Computed values

27H-silicon carbide
functional: r2SCAN
in-plane electron effective mass m*ab: 0.35 mₑ
effective electron mass in the c direction: 6.0 mₑ
experiment: SiC (4H, P63mc): electron mass = 0.29 m_e (along c, axially averaged analysis, ODCR); SiC (6H, P63mc): electron mass = 0.42 m_e (in the basal plane)

C24H22FeN4O2 [P-1]
functional: r2SCAN+rVV10
electron mass 8° off the [1−1−1] direction: 1.8 mₑ
electron mass 8° off the [1−11] direction: 7.0 mₑ
electron mass 15° off the [110] direction: 29 mₑ